DFT results

MgGeFe4O8 (F-43m), spins alternating (001) planes by PBEsol → near-Fermi-level density of states (DOS, window half-width ≈ 0.4 eV) 0.661 states/eV per atom, maximum local spin moment 3.393 μB, total energy with respect to the ferromagnetically initialised solution 8.05 meV per Fe atom
Ti₆CN₅ (C2/m), ε_biax = -1.5% in the (001) plane by PBEsol → near-Fermi-level density of states (DOS, window half-width ≈ 0.4 eV) 0.368 states/eV per atom
WNbO₄ (Pmmm) by PBEsol (remark: doubtful: the average over energy may be far from the value at the Fermi level itself, and can even change the other way) → near-Fermi-level density of states (DOS, window half-width ≈ 0.4 eV) 0.451 states/eV per atom
pyrochlore Sb₂Pb₂O₇, [110] axis strained by +2%, remaining dimensions unchanged by PBE (remark: doubtful: the cells may differ in a second way, such as a distortion that only some of them made, so their differences needn't come from the stated change) → near-Fermi-level density of states (DOS, window half-width ≈ 0.4 eV) 0.217 states/eV per atom